First-principles data

## Mo2TaNb3Al2C6 (Pm)
PET-MAD-S 1.6 (machine-learned potential) results
formation energy per atom: -0.27 eV per atom

## Ti2Cu3NiAl2 (Pn-3m)
r2SCAN results
formation energy per atom: -0.42 eV per atom

## Pd₂Bi (P6̄2m, no. 189)
r2SCAN results
formation energy per atom: -0.19 eV per atom

## SrMgZnGa₂ (I4̄m2, no. 119)
MACE-MPA-0 (machine-learned potential) results
formation energy per atom: -0.35 eV per atom

## SrNi4Cu8 (I4/mmm)
PBEsol results
formation energy per atom: 0.00 eV per atom

## NiTi₂O₅ (Cmcm, no. 63)
PBEsol results
formation energy per atom: -2.48 eV per atom

## RhZnSb (F4̄3m, no. 216)
r2SCAN+D3(BJ) results
formation energy per atom: -0.36 eV per atom

## K₂MnCl₄Br₂ (I4/mmm, no. 139)
LDA results
remark: doubtful: it includes the strain energy of another functional's geometry
formation energy per atom: -1.52 eV per atom

## ZrSeTe (P2₁/m, no. 11), sheet, 1 layer thick
optB88-vdW results
remark: doubtful: it includes the strain energy of another functional's geometry
formation energy per atom: -1.06 eV per atom

## In2Ga2S3Se (Cm)
LDA results
formation energy per atom: -0.64 eV per atom

## Mo₂VReS₈ (Imm2, no. 44)
rVV10 results
formation energy per atom: -0.92 eV per atom

## Ba₅Pb₃O₈ (I4mm, no. 107)
PBEsol+D3 results
remark: doubtful: it includes the strain energy of another functional's geometry
formation energy per atom: -2.15 eV per atom

## Sn₃S₃Se₂Te (Cm, no. 8)
r2SCAN+D3(BJ) results
formation energy per atom: -0.43 eV per atom

## W₂PtPd₃ (Pmm2, no. 25)
PBEsol results
formation energy per atom: -0.20 eV per atom

## Mn2Pt6Ni (Fmmm)
HSE06 results
remark: not the ground state; doubtful: it includes the strain energy of another functional's geometry
formation energy per atom: -0.48 eV per atom

## ZnCu2Al2Te6 (P1)
GAM results
remark: doubtful: it includes the strain energy of another functional's geometry
formation energy per atom: 0.06 eV per atom